Computed values

| Compound | System | Theory | Remark | Result |
|---|---|---|---|---|
| non-crystalline In-Ga oxide of metal composition In:Ga = 1:1 | O atom (bonded to 2 In and 1 Ga; 2.49 Å from the defect) at an O vacancy with one H 3.0 Å away (charge +1; as H on metal; the missing O was bonded to 2 In and 2 Ga; the metals nearest to the vacant site are In at 2.2 Å, Ga at 2.4 Å, Ga at 2.4 Å, In at 2.8 Å and Ga at 3.4 Å) | HSE06 on r²SCAN geometries | such values missed their lab check; a learned potential made the glass | nuclear quadrupole coupling constant C_Q of ¹⁷O 5.56 MHz |
| 4H-SiC | complex formed by vanadium substituting for Si and a C vacancy, on the hexagonal site of C and the quasi-cubic site of Si, net spin 0 μB at charge -1 and 1 μB at charge -2, in a metastable form at charge -1 | r²SCAN | may be a broken-symmetry spin state | mass-weighted lattice relaxation ΔQ between the -1 and -2 charge states 1.11 amu^½ Å; peak atomic displacement for the -1/-2 charge-state pair 0.12 Å |
| amorphous In2O3 | O atom (bonded to 4 In; 3.35 Å from the defect) at an O vacancy holding two H (charge 0; as two H on metals; the missing O was bonded to 4 In; nearest metals In at 2.1 Å, In at 2.2 Å, In at 2.4 Å, In at 2.9 Å and In at 3.9 Å) | LAK on r²SCAN geometries | such values missed their lab check; a learned potential made the glass; the sign means little, as η is near 1 | nuclear quadrupole coupling constant C_Q of ¹⁷O 2.09 MHz |
| Sb substituting for Si at the coincidence CoSi₂–w-AlN interface (Si-terminated CoSi₂(111), N-terminated AlN(0001̄)) | substituting on the most open Si site, one solute atom per 1.10 nm², matched at 9:13 surface cells, rotated by 13.9°, AlN strained by 0.7% and 0.7% | r²SCAN | not checked against measurements; an idealized interface, with no sites tried inside the AlN | solute binding energy relative to a substitutional site in bulk CoSi₂, negative if bound -1.18 eV |